When Hg1 Te6 Zn5 [P1] is calculated with PET-OMAD-S (machine-learned potential) (remark: without LO-TO splitting), the highest optical phonon frequency at Γ is 199 cm^-1.

We ran r2SCAN+rVV10 on C14H12N2O4 [P-1] (+0.8% (001) biaxial strain) (remark: doubtful: the cell may not be fully relaxed) and found that its effective mass of electrons is 2.84 m0.